DFT results

Task: estimate the HSE06 hybrid DFT result for Rh_i in m-HfO2 (defect charge 0, electron spin 1/2, point symmetry ~C1) (remark: this charge is never the stable one).
Answer: net unpaired spin on all hafnium atoms combined -0.03 electrons, net unpaired spin on all oxygen atoms combined 0.23 electrons and net unpaired spin on all rhodium atoms combined 0.80 electrons

Task: estimate the r2SCAN-D4/SMD//B3LYP-D4 with 12 explicit outer waters result for the electrode reaction [AsO3(C6H5O2)]²⁻ + 2H⁺ + 2e⁻ ⇄ [AsO(C6H4O2)(OH)]²⁻ + H2O (aqueous) (ligand, in any protonation state: catecholate) (remark: the method's mean absolute error on like measurements is 0.30 V).
Answer: standard potential E° vs. SHE 0.31 V

Task: estimate the HSE06+D3(BJ)//r2SCAN+rVV10 result for a cluster of 2 Sb atoms on a single layer of 1T-HfS2 (unreacted with the surface) (remark: the same calculation in r2SCAN+rVV10 missed its lab check).
Answer: heaped or upright minus flat-lying energy difference 0.16 eV

Task: estimate the optB88-vdW//rev-vdW-DF2 result for the reaction (CH3)2NNH2* → N(CH3)2* + NH2* on Mo(110) precovered with 1.7 PhEt per nm² (1.75 nm² cell, PhEt: ethylbenzene) (remark: the same calculation in rev-vdW-DF2 missed its lab check on clean surfaces' barriers; the search may have missed a lower arrangement of the layer).
Answer: intrinsic activation energy of the surface step, from the adsorbed reactant 0.37 eV

Q: What does r2SCAN+rVV10 with HSE06 band edges give for Co on Cd's site in Mg3CdTe4 [P-43m] (an ordered alloy, in the growth that favours it most, with chemical potentials relative to the elements of 0 eV for Co and -0.72 eV for Cd) (remark: not checked against measurements)?
A: The formation energy (charge +1, Fermi level at VBM) is 0.60 eV, the formation energy (charge 0, Fermi level at VBM) is 0.63 eV, the formation energy (charge -1, Fermi level at VBM) is 2.81 eV and the formation energy (E_F = E_g/2) is 0.63 eV.

Q: What does DFT (PBEsol) give for Cr at the (11-22)[1-100] symmetric tilt grain boundary in hcp Ru (one solute atom per 0.95 nm²) (remark: the same calculation in r2SCAN missed its lab check)?
A: The segregation energy at the most stable site, relative to a substitutional site in bulk Ru (negative = favorable segregation) is 0.05 eV.

Q: What does LAK on r2SCAN geometries give for BAs (F-43m) with Ge on 3.12% of the B sites (1.1×10²¹ cm⁻³) (periodic array of neutral dopants, at the undoped r2SCAN lattice, no spin-orbit coupling) (remark: not checked against measurements)?
A: The doped-to-undoped band velocity ratio at the Fermi surface, corrected for supercell band folding is 0.97, the unfolded spectral weight at the Fermi level is 79 %, the germanium admixture in the band at the Fermi energy is 8.4 % and the replaced-atom character of the undoped band at the Fermi surface is 1.4 %.

Q: What does HSE06-D3(BJ)//r2SCAN+rVV10 give for the etch step *AsH + HI(g) → I (on 2 Ga) + *AsH-H (HI splitting its H-I bond) on (2×2) GaAs(100) capped by As dimers, one H per dimer (1.28 nm² slab cell) (remark: not checked against measurements)?
A: The E_ads of the reactant prior to reaction (more negative = stronger binding) is -0.54 eV and the product energy with respect to the separated reactants is -1.04 eV.

Task: estimate the r2SCAN+rVV10 result for the etch step *OH + *OH → *O + H2O(g) (H2O forming from OH and a neighbouring OH; once the site has reacted with 2 HBr) on bare α-Al2O3(1-102) (1.22 nm² cell) (remark: not checked against measurements; includes a rearrangement after desorption).
Answer: desorption energy E_des of the volatile product 1.59 eV

Task: estimate the HSE06 hybrid DFT result for an O atom (bonded to 3 Al at 1.77 to 1.83 Å; 3.6 Å from the defect's centre; 1.0 Å into the amorphous Al2O3 from the interface) at interstitial H (charge -1; 1.1 Å into the amorphous Al2O3 from the interface) in a stack of amorphous Al2O3 on β-Ga2O3(-201) (remark: one small model of the interface; the glass has partly ordered).
Answer: q_O (IAO, ground state) -0.91 e

Q: What does transition-state theory with Eckart tunneling on PBE0-D3(BJ)//ωB97X-D3(BJ) give for the gas-phase protolysis BI(CH3)2 + HI → BI2CH3 + CH4 (remark: the same calculation in ωB97M-V missed its lab check on rates)?
A: The log10 of the high-pressure-limit rate constant (cm³ molecule⁻¹ s⁻¹) at 100 °C is -24.7, the log10 of the high-pressure-limit rate constant (cm³ molecule⁻¹ s⁻¹) at 200 °C is -22.4, the log10 of the high-pressure-limit rate constant (cm³ molecule⁻¹ s⁻¹) at 300 °C is -20.9 and the log10 of the high-pressure-limit rate constant (cm³ molecule⁻¹ s⁻¹) at 400 °C is -19.8.

Q: What does HISS give for an O vacancy near the interface of amorphous HfO2 on amorphous SiO2 (1.4 Å into the amorphous SiO2 from interface 2, total charge +1, reaction: H in the O vacancy → the vacancy + H on a nearby anion) (remark: one path at one site in one model; an end point may not be fully relaxed; may include a change elsewhere in the stack; more than one step, with one saddle converged; the reactants have a lower arrangement; not checked against measurements)?
A: The activation barrier in the forward direction is 3.46 eV.